Q: What does RS-DDH give for Rh substituting for Cd in cinnabar-type CdTe in P3121 (1 in 12) (remark: doubtful: the run may have ended in a false, metastable or unconverged electronic or spin state)?
A: The theoretical widest gap near the Fermi level is 0.427 eV, the theoretical gap between filled and empty levels is 0.000 eV, the net spin moment of the cell is 0.004 μB and the largest spin moment on one atom is 0.005 μB.
When undoped CdTe (phase not stated) is measured, the band gap is 1.5 eV (bulk crystal).

Q: What does r²SCAN give for V2MoNi in P4/mmm?
A: The theoretical band gap is 0.0 eV.

Task: estimate the HSE06 result for In2GaAl2As5 in Imm2.
Answer: lattice constant a 4.132 Å, lattice constant b 4.135 Å, lattice constant c 29.28 Å, density 4.833 g/cm³, mean distance to the nearest neighbour 2.505 Å and shortest distance between two atoms 2.473 Å

Task: estimate the optB86b-vdW result for cadmium on the palladium site (site 2 of 3) in Mg2Pd3Sn2 in R3m (1/12 substitution).
Answer: density of states within about 0.4 eV of the Fermi level 0.378 states/eV per atom

Q: What does HSE06 give for the (110) surface plane of Ti3Ru in Fm-3m (thickness t = 8.8 Å)?
A: The work function is 4.2 eV.

Task: estimate the HSE06 result for KRb2Ag3O6 in P2/m (remark: doubtful: the step to a band edge, which was taken from another method's bands, may not hold here).
Answer: theoretical band gap 2.2 eV

Q: What does rev-vdW-DF2 give for a neutral tellurium vacancy (site 1 of 9) in BiSb5Te9 in P3m1 (45-atom supercell, referenced to the pure elements)?
A: The formation energy is 1.5 eV.

Q: What does GGA-PBEsol give for a neutral indium-on-hafnium antisite (site 4 of 5) in MgHf12In3 in P4/mmm (32-atom supercell)?
A: The density of states within about 0.4 eV of the Fermi level is 0.826 states/eV per atom.